DFT results

Calculations on PbZrCl2 (P-6m2) with r2SCAN+rVV10 yield an E_form of -1.38 eV/atom. With PBEsol, we obtain for As1 K3 Rh1 (P4/nmm) (wavelength: 633, thickness: 10) a lowest of the three principal plasma energies of 1.79 eV, an optical transmission window width above the lowest-energy plasmon of 0.00 eV, a reflectance (633 nm) of 28 %, a plasmonic quality factor −ε1/ε2 at 633 nm of 0.00, a CIELAB L* of 62 and a CIELAB a* of -5. Calculations on sodalite-type Na4Ga3Ge3O12Cl with r2SCAN (remark: without LO-TO splitting) yield a highest phonon wavenumber at q = 0 (without LO–TO splitting) of 877 cm⁻¹. With HSE06, we obtain for Ga2 Mg3 O6 (C2/m) an E_form of -2.35 eV/atom.